Calculated properties

Calculations on a single Bi adatom at a triangular-microfacet step edge (B step) on the (111) face of Pd with RPBE (remark: the same calculation in r2SCAN+rVV10 missed its lab check on metal adatoms; the slab's magnetism may be an artefact) yield a ΔE_ads at the bottom of the step, from the free atom (negative for exothermic adsorption) of -4.145 eV.
With DFT (PBEsol), we obtain for a single Au adatom at a triangular-microfacet step edge (B step) on the (0001) face of Ti (remark: the same calculation in r2SCAN+rVV10 missed its lab check on metal adatoms) a ΔE_ads at the bottom of the step, from the free atom (negative for exothermic adsorption) of -4.944 eV.